Relaxed structures from a DFT study of the C vacancy at the Lomer edge dislocation in C (Fd-3m)

They can include metastable forms and reference structures, such as a clean host or a free molecule. Learned potentials proposed many of the starting structures, and made any amorphous part.

The defect in the dipole's cell (C559, charge +2), relaxed in r2SCAN with forces of up to 0.22 eV/Å left:
559
Lattice="12.608 -12.6352 -1.2587 12.6073 12.6352 1.2585 0 0 10.0687" pbc="T T T"
C 12.579 -11.277 0
C 13.966 -10.379 0
C 11.437 -10.337 -0.001
C 12.9 -7.668 0
C 15.441 -7.69 0
C 7.959 -7.571 0
C 10.423 -7.635 -0.001
C 11.68 -6.76 0
C 14.186 -6.772 0
C 16.751 -6.784 0
C 6.717 -6.724 0
C 9.215 -6.742 0
C 5.481 -4.223 0
C 7.963 -4.225 0
C 10.399 -4.13 0
C 12.868 -4.07 0
C 15.415 -4.033 0.001
C 18.02 -3.976 0
C 20.644 -3.976 -0.001
C 6.723 -3.426 0
C 4.309 -3.297 0
C 9.136 -3.3 0
C 11.562 -3.189 0
C 14.07 -3.148 0
C 16.658 -3.09 0
C 22.009 -3.093 -0.001
C 19.331 -3.006 -0.002
C 5.922 -0.842 0
C 7.525 -0.843 0
C 0.97 -0.472 0.001
C 3.489 -0.543 0
C 9.959 -0.544 0
C 12.48 -0.471 0.002
C 15.024 -0.418 0.005
C 23.646 -0.427 0.001
C 17.612 -0.283 0.019
C 21.046 -0.324 -0.003
C 12.451 -12.161 1.258
C 14.054 -9.487 1.258
C 11.54 -9.448 1.256
C 12.856 -8.565 1.257
C 15.407 -8.602 1.258
C 10.381 -8.508 1.253
C 6.72 -5.891 1.259
C 9.217 -5.893 1.257
C 11.682 -5.876 1.257
C 14.188 -5.864 1.258
C 16.752 -5.856 1.258
C 19.331 -5.852 1.258
C 5.468 -5.057 1.259
C 7.974 -5.06 1.258
C 10.433 -5.002 1.258
C 12.908 -4.967 1.258
C 15.447 -4.947 1.258
C 18.036 -4.91 1.258
C 6.723 -2.618 1.258
C 4.375 -2.431 1.258
C 9.072 -2.433 1.258
C 11.475 -2.296 1.258
C 13.989 -2.252 1.258
C 16.596 -2.181 1.258
C 22.075 -2.19 1.258
C 19.338 -2.079 1.258
C 5.637 -1.668 1.258
C 7.81 -1.669 1.258
C 3.31 -1.429 1.259
C 10.137 -1.431 1.258
C 12.617 -1.359 1.258
C 15.158 -1.307 1.258
C 23.511 -1.312 1.258
C 17.809 -1.191 1.258
C 20.878 -1.199 1.258
C 5.162 1.191 1.258
C 8.286 1.19 1.258
C 2.52 1.31 1.258
C 10.931 1.309 1.258
C 13.494 1.359 1.258
C 16.073 1.428 1.258
C 22.677 1.423 1.258
C 20.252 1.645 1.258
C 6.722 2.076 1.258
C 3.969 2.187 1.258
C 9.477 2.187 1.258
C 12.09 2.26 1.258
C 14.623 2.32 1.258
C 21.592 2.425 1.258
C 17.082 2.511 1.259
C 19.161 2.623 1.258
C 5.426 4.903 1.258
C 8.019 4.902 1.258
C 10.611 4.946 1.258
C 13.149 4.97 1.258
C 15.622 5.01 1.258
C 18.072 5.085 1.258
C 6.722 5.845 1.258
C 9.3 5.852 1.258
C 11.863 5.865 1.258
C 14.366 5.882 1.258
C 16.826 5.908 1.258
C 15.651 8.51 1.258
C 10.64 8.6 1.258
C 13.184 8.567 1.258
C 14.491 9.449 1.258
C 11.985 9.487 1.258
C 12.596 -11.274 2.516
C 13.972 -10.38 2.516
C 11.459 -10.337 2.515
C 12.901 -7.668 2.515
C 15.441 -7.69 2.516
C 7.96 -7.571 2.513
C 10.424 -7.635 2.513
C 11.68 -6.76 2.514
C 14.187 -6.772 2.516
C 16.751 -6.784 2.516
C 6.719 -6.724 2.519
C 9.215 -6.743 2.512
C 5.481 -4.223 2.517
C 7.964 -4.225 2.517
C 10.399 -4.131 2.516
C 12.868 -4.07 2.516
C 15.415 -4.034 2.516
C 18.02 -3.976 2.517
C 20.644 -3.976 2.517
C 6.723 -3.426 2.517
C 4.309 -3.297 2.517
C 9.137 -3.3 2.517
C 11.562 -3.189 2.516
C 14.07 -3.148 2.516
C 16.658 -3.091 2.516
C 22.009 -3.093 2.518
C 19.33 -3.006 2.518
C 5.922 -0.842 2.517
C 7.525 -0.843 2.517
C 0.97 -0.472 2.516
C 3.489 -0.543 2.517
C 9.96 -0.544 2.516
C 12.481 -0.471 2.515
C 15.024 -0.418 2.511
C 23.647 -0.427 2.515
C 17.612 -0.284 2.498
C 21.046 -0.324 2.519
C 4.996 0.315 2.517
C 8.451 0.315 2.517
C 2.384 0.428 2.517
C 11.065 0.427 2.516
C 13.61 0.476 2.516
C 22.535 0.542 2.517
C 16.142 0.552 2.517
C 20.089 0.816 2.54
C 6.722 2.998 2.517
C 4.036 3.089 2.517
C 9.409 3.088 2.517
C 11.999 3.149 2.516
C 14.512 3.194 2.516
C 16.944 3.318 2.52
C 21.711 3.296 2.511
C 19.278 3.425 2.513
C 5.408 3.97 2.517
C 8.036 3.97 2.517
C 10.644 4.035 2.517
C 13.191 4.075 2.516
C 15.656 4.142 2.515
C 20.547 4.222 2.506
C 18.081 4.263 2.532
C 9.301 6.779 2.517
C 11.864 6.772 2.517
C 14.367 6.764 2.517
C 16.827 6.753 2.518
C 15.615 7.641 2.518
C 8.017 7.727 2.517
C 10.606 7.688 2.517
C 13.143 7.671 2.517
C 14.58 10.341 2.517
C 12.068 10.381 2.517
C 13.44 11.277 2.517
C 18.595 0.718 2.734
C 12.46 -12.16 3.775
C 14.058 -9.486 3.775
C 11.552 -9.444 3.774
C 12.861 -8.564 3.774
C 15.408 -8.602 3.775
C 10.394 -8.501 3.773
C 6.722 -5.891 3.777
C 9.218 -5.894 3.774
C 11.682 -5.876 3.774
C 14.188 -5.864 3.774
C 16.752 -5.856 3.775
C 19.331 -5.852 3.776
C 5.468 -5.058 3.776
C 7.975 -5.06 3.776
C 10.434 -5.002 3.774
C 12.908 -4.968 3.774
C 15.447 -4.948 3.774
C 18.036 -4.91 3.775
C 6.723 -2.618 3.775
C 4.375 -2.431 3.775
C 9.071 -2.433 3.775
C 11.473 -2.296 3.774
C 13.987 -2.252 3.773
C 16.587 -2.185 3.772
C 22.076 -2.189 3.777
C 19.332 -2.085 3.781
C 5.637 -1.669 3.775
C 7.81 -1.669 3.775
C 3.311 -1.429 3.775
C 10.136 -1.431 3.775
C 12.614 -1.359 3.774
C 15.154 -1.306 3.773
C 23.514 -1.31 3.776
C 17.799 -1.211 3.805
C 20.883 -1.195 3.78
C 5.163 1.191 3.775
C 8.283 1.19 3.775
C 2.526 1.311 3.775
C 10.921 1.31 3.775
C 13.458 1.361 3.774
C 15.932 1.435 3.774
C 22.728 1.433 3.774
C 18.245 1.674 3.781
C 20.411 1.682 3.782
C 6.722 2.075 3.775
C 3.971 2.186 3.775
C 9.474 2.186 3.775
C 12.08 2.256 3.775
C 14.591 2.3 3.774
C 16.986 2.438 3.777
C 21.668 2.438 3.772
C 19.325 2.627 3.781
C 5.426 4.902 3.775
C 8.019 4.902 3.775
C 10.61 4.946 3.775
C 13.149 4.97 3.775
C 15.622 5.01 3.777
C 18.073 5.087 3.784
C 6.722 5.844 3.776
C 9.3 5.851 3.775
C 11.864 5.865 3.775
C 14.367 5.88 3.775
C 16.826 5.908 3.779
C 15.651 8.51 3.776
C 10.64 8.6 3.776
C 13.185 8.567 3.776
C 14.49 9.449 3.776
C 11.985 9.487 3.776
C 12.601 -11.273 5.034
C 13.975 -10.38 5.034
C 11.465 -10.335 5.034
C 12.903 -7.667 5.034
C 15.442 -7.69 5.034
C 7.97 -7.564 5.034
C 10.43 -7.631 5.034
C 11.683 -6.758 5.034
C 14.188 -6.772 5.034
C 16.751 -6.785 5.034
C 6.721 -6.728 5.034
C 9.22 -6.739 5.034
C 5.481 -4.222 5.034
C 7.964 -4.225 5.034
C 10.398 -4.131 5.034
C 12.867 -4.07 5.033
C 15.412 -4.035 5.032
C 18.019 -3.978 5.035
C 20.644 -3.977 5.035
C 6.723 -3.426 5.034
C 4.309 -3.297 5.034
C 9.137 -3.3 5.034
C 11.561 -3.19 5.034
C 14.069 -3.148 5.033
C 16.655 -3.094 5.036
C 22.01 -3.093 5.035
C 19.331 -3.009 5.037
C 5.923 -0.842 5.034
C 7.524 -0.843 5.034
C 0.976 -0.471 5.034
C 3.491 -0.543 5.034
C 9.956 -0.544 5.034
C 12.471 -0.473 5.033
C 15.007 -0.425 5.034
C 23.657 -0.425 5.034
C 17.615 -0.316 5.041
C 21.055 -0.314 5.036
C 4.997 0.315 5.034
C 8.449 0.314 5.034
C 2.387 0.428 5.034
C 11.059 0.427 5.034
C 13.594 0.475 5.034
C 16.106 0.548 5.035
C 22.555 0.547 5.034
C 20.135 0.848 5.044
C 6.722 2.997 5.034
C 4.037 3.089 5.034
C 9.407 3.088 5.034
C 11.994 3.149 5.034
C 14.499 3.193 5.033
C 16.921 3.31 5.034
C 21.737 3.308 5.033
C 19.325 3.44 5.035
C 5.408 3.97 5.034
C 8.036 3.97 5.034
C 10.643 4.034 5.034
C 13.189 4.073 5.034
C 15.655 4.136 5.033
C 18.087 4.24 5.035
C 20.566 4.234 5.032
C 9.301 6.779 5.034
C 11.864 6.772 5.034
C 14.367 6.764 5.034
C 16.827 6.752 5.036
C 15.615 7.64 5.035
C 8.017 7.726 5.034
C 10.606 7.687 5.034
C 13.143 7.67 5.034
C 14.58 10.342 5.034
C 12.069 10.382 5.034
C 13.441 11.278 5.034
C 18.548 0.829 5.065
C 12.46 -12.16 6.293
C 14.058 -9.486 6.293
C 11.552 -9.444 6.293
C 12.861 -8.564 6.293
C 15.408 -8.602 6.293
C 10.394 -8.501 6.294
C 6.722 -5.891 6.291
C 9.218 -5.894 6.294
C 11.682 -5.876 6.293
C 14.187 -5.864 6.293
C 16.752 -5.857 6.293
C 19.331 -5.853 6.293
C 5.468 -5.058 6.292
C 7.975 -5.06 6.292
C 10.434 -5.002 6.294
C 12.908 -4.967 6.293
C 15.447 -4.948 6.293
C 18.035 -4.912 6.293
C 6.723 -2.618 6.293
C 4.375 -2.431 6.293
C 9.071 -2.434 6.293
C 11.471 -2.297 6.293
C 13.983 -2.254 6.292
C 16.585 -2.19 6.292
C 22.078 -2.188 6.292
C 19.333 -2.084 6.292
C 5.637 -1.669 6.293
C 7.81 -1.67 6.293
C 3.312 -1.429 6.293
C 10.135 -1.431 6.293
C 12.61 -1.36 6.293
C 15.146 -1.311 6.293
C 23.517 -1.309 6.292
C 17.782 -1.204 6.292
C 20.887 -1.192 6.292
C 5.164 1.191 6.293
C 8.282 1.19 6.293
C 2.528 1.311 6.293
C 10.918 1.31 6.293
C 13.453 1.362 6.293
C 15.926 1.436 6.292
C 22.736 1.436 6.292
C 18.247 1.685 6.292
C 20.42 1.682 6.292
C 6.722 2.075 6.293
C 3.971 2.186 6.293
C 9.473 2.185 6.293
C 12.078 2.256 6.293
C 14.587 2.301 6.293
C 16.985 2.441 6.293
C 21.676 2.443 6.292
C 19.331 2.631 6.292
C 5.426 4.902 6.293
C 8.019 4.902 6.293
C 10.61 4.945 6.293
C 13.147 4.969 6.293
C 15.619 5.008 6.292
C 18.075 5.076 6.292
C 6.722 5.844 6.293
C 9.3 5.851 6.293
C 11.864 5.864 6.293
C 14.367 5.879 6.293
C 16.828 5.902 6.293
C 15.651 8.511 6.292
C 10.64 8.6 6.293
C 13.185 8.567 6.292
C 14.491 9.45 6.293
C 11.985 9.487 6.293
C 6.72 -6.724 7.549
C 16.656 -3.094 7.549
C 19.331 -3.009 7.549
C 17.615 -0.316 7.544
C 21.056 -0.314 7.549
C 18.548 0.829 7.519
C 20.135 0.848 7.54
C 19.325 3.44 7.549
C 18.087 4.24 7.55
C 16.827 6.752 7.549
C 12.596 -11.274 7.552
C 13.972 -10.38 7.552
C 11.459 -10.337 7.553
C 12.901 -7.668 7.552
C 15.441 -7.69 7.552
C 7.96 -7.571 7.554
C 10.425 -7.635 7.554
C 11.68 -6.76 7.553
C 14.187 -6.772 7.552
C 16.751 -6.785 7.552
C 9.215 -6.743 7.556
C 5.481 -4.223 7.551
C 7.963 -4.225 7.551
C 10.399 -4.131 7.552
C 12.867 -4.07 7.552
C 15.413 -4.035 7.553
C 18.019 -3.978 7.55
C 20.644 -3.977 7.551
C 6.723 -3.426 7.551
C 4.309 -3.297 7.551
C 9.136 -3.3 7.551
C 11.561 -3.189 7.552
C 14.069 -3.148 7.552
C 22.01 -3.093 7.55
C 5.922 -0.842 7.551
C 7.524 -0.843 7.551
C 0.976 -0.471 7.552
C 3.491 -0.543 7.551
C 9.955 -0.544 7.552
C 12.471 -0.472 7.552
C 15.007 -0.425 7.552
C 23.657 -0.425 7.551
C 4.997 0.315 7.552
C 8.449 0.314 7.551
C 2.387 0.428 7.552
C 11.059 0.427 7.552
C 13.594 0.475 7.552
C 16.106 0.548 7.55
C 22.555 0.547 7.551
C 6.722 2.997 7.551
C 4.038 3.089 7.551
C 9.407 3.088 7.552
C 11.994 3.149 7.552
C 14.499 3.193 7.552
C 16.921 3.31 7.55
C 21.737 3.308 7.552
C 5.408 3.97 7.551
C 8.036 3.97 7.551
C 10.643 4.034 7.552
C 13.189 4.073 7.552
C 15.655 4.136 7.552
C 20.566 4.234 7.553
C 9.301 6.779 7.551
C 11.864 6.772 7.551
C 14.367 6.764 7.551
C 15.615 7.641 7.55
C 8.018 7.725 7.551
C 10.606 7.687 7.551
C 13.143 7.67 7.551
C 14.581 10.342 7.551
C 12.071 10.382 7.551
C 13.443 11.278 7.551
C 12.451 -12.161 8.81
C 14.054 -9.487 8.81
C 11.54 -9.447 8.812
C 12.856 -8.565 8.811
C 15.407 -8.602 8.81
C 10.381 -8.508 8.815
C 6.72 -5.891 8.809
C 9.217 -5.893 8.811
C 11.682 -5.876 8.81
C 14.187 -5.864 8.81
C 16.752 -5.856 8.81
C 19.331 -5.852 8.81
C 5.468 -5.057 8.809
C 7.974 -5.06 8.81
C 10.433 -5.002 8.811
C 12.908 -4.967 8.81
C 15.447 -4.947 8.811
C 18.036 -4.91 8.81
C 6.723 -2.618 8.81
C 4.375 -2.431 8.81
C 9.071 -2.433 8.81
C 11.474 -2.296 8.811
C 13.987 -2.251 8.812
C 16.587 -2.185 8.814
C 22.076 -2.189 8.808
C 19.332 -2.085 8.805
C 5.637 -1.669 8.81
C 7.81 -1.669 8.81
C 3.311 -1.429 8.81
C 10.136 -1.431 8.81
C 12.614 -1.358 8.811
C 15.154 -1.306 8.812
C 23.514 -1.31 8.809
C 17.8 -1.211 8.78
C 20.883 -1.196 8.805
C 5.163 1.191 8.81
C 8.283 1.19 8.81
C 2.526 1.311 8.81
C 10.921 1.31 8.811
C 13.458 1.361 8.811
C 15.932 1.435 8.811
C 22.728 1.432 8.811
C 18.245 1.674 8.803
C 20.411 1.682 8.802
C 6.722 2.075 8.81
C 3.971 2.186 8.81
C 9.474 2.186 8.81
C 12.08 2.256 8.811
C 14.591 2.3 8.812
C 16.986 2.437 8.809
C 21.668 2.438 8.813
C 19.326 2.627 8.804
C 5.426 4.902 8.81
C 8.019 4.902 8.81
C 10.61 4.946 8.81
C 13.149 4.97 8.81
C 15.622 5.01 8.807
C 18.073 5.087 8.801
C 6.722 5.844 8.81
C 9.3 5.851 8.81
C 11.864 5.864 8.81
C 14.367 5.88 8.81
C 16.826 5.908 8.806
C 15.651 8.51 8.809
C 10.64 8.6 8.81
C 13.185 8.567 8.81
C 14.491 9.45 8.81
C 11.985 9.487 8.81
C 18.596 0.717 9.85
C 20.088 0.815 10.043
C 4.996 0.315 10.069
C 8.451 0.315 10.069
C 2.384 0.428 10.069
C 11.065 0.427 10.069
C 13.61 0.476 10.07
C 22.535 0.542 10.068
C 16.143 0.552 10.069
C 6.722 2.998 10.069
C 4.036 3.089 10.069
C 9.409 3.088 10.069
C 11.999 3.149 10.069
C 14.512 3.194 10.069
C 16.944 3.318 10.065
C 21.711 3.296 10.074
C 19.278 3.425 10.072
C 5.408 3.97 10.069
C 8.036 3.97 10.069
C 10.644 4.035 10.069
C 13.191 4.075 10.069
C 15.657 4.141 10.07
C 20.547 4.222 10.079
C 18.081 4.263 10.053
C 9.301 6.779 10.069
C 11.864 6.772 10.068
C 14.367 6.764 10.068
C 16.827 6.753 10.067
C 15.615 7.641 10.068
C 8.017 7.726 10.068
C 10.606 7.688 10.068
C 13.143 7.671 10.068
C 14.58 10.342 10.069
C 12.069 10.382 10.069
C 13.441 11.278 10.069
